the (010) BeMo2B surface (No. 38) was studied in r2SCAN meta-GGA, where its specific surface energy equals 3.77 J m-2. the (010) GdCN2F surface (No. 63) was studied in r2SCAN meta-GGA, where its specific surface energy equals 0.62 J m-2. The (001) surface of Ba5Nb2O9(O2) (C2/c) was studied in r²SCAN+rVV10 (remark: may be polar), where its specific surface energy equals 1.29 J m-2. the (100) rock-salt ThS surface was studied in r2SCAN meta-GGA, where its specific surface energy equals 0.95 J m-2. the (102) chalcopyrite GaAgS2 surface (No. 122) was studied in r²SCAN+rVV10, where its specific surface energy equals 0.64 J m-2. the (110) NiCoMg surface (No. 74) was studied in r2SCAN meta-GGA, where its specific surface energy equals 1.86 J m-2. the (031) WBi2O6 surface (No. 41) was studied in r2SCAN meta-GGA, where its specific surface energy equals 0.71 J m-2. The (10-14) surface of MoBe3 (R-3m) was studied in r2SCAN meta-GGA, where its specific surface energy equals 3.11 J m-2. Within r²SCAN+rVV10, the (01-15) surface of HgZnSeS (R3m) (remark: may be polar) is found to have a specific surface energy of 0.55 J m-2. the (110) CsCl-type CuSc surface was studied in r²SCAN+rVV10, where its specific surface energy equals 1.59 J m-2. Within r²SCAN+rVV10, the (111) Sn3InTe4 surface (No. 123) is found to have a specific surface energy of 0.37 J m-2. The (112) surface of La2MgGeO6 (P21/c) was studied in r2SCAN meta-GGA, where its specific surface energy equals 1.27 J m-2. the (001) Mg2AsN3 surface (No. 36) was studied in r2SCAN meta-GGA (remark: may be polar), where its specific surface energy equals 1.79 J m-2. Within r²SCAN+rVV10, the (10-2) InSr2Ge surface (No. 11) is found to have a specific surface energy of 0.70 J m-2. Within r2SCAN meta-GGA, the (112) Cd2RhSr surface (No. 63) is found to have a specific surface energy of 0.79 J m-2. Within r2SCAN meta-GGA, the (110) Y4C5 surface (No. 55) is found to have a specific surface energy of 1.15 J m-2.